Calculated properties

Q: What does rev-vdW-DF2//r2SCAN+rVV10 give for (1-ethyl-1,4-cyclohexadiene)(ethylbenzene)ruthenium adsorbed on amorphous SiO$_{2}$ film surface with an areal OH density of 4.1/nm² (1.45 nm² cell) (remark: not checked against measurements; one patch of a glass that a learned potential made; the reference surface relaxed to a lower form; the slab has a lower form)?
A: The molecular adsorption energy (negative if bound) is -1.13 eV.